DFT results

Compound & System & Method & Wiberg index of the scissile Ge–H bond to the leaving group & Intrinsic atomic orbital (IAO) charge on the Ge center [e] & Intrinsic atomic orbital (IAO) charge of the departing hydrogen [e] & Wiberg bond index of the forming Ge–O bond \\
\hline
transition state in the aqueous cleavage of the Ge-H bond of GeH(SiH3)2-H (a cluster model of SiGe) by water (helped by NH3) & 3 further explicit waters, etchant at 1 mol/L, direct path with no adduct; at this point: Ge-O forms, Ge-H breaks and H transfer & ωB97M-V/SMD//B3LYP-D4 & 0.26 & 0.36 & -0.30 & 0.51 \\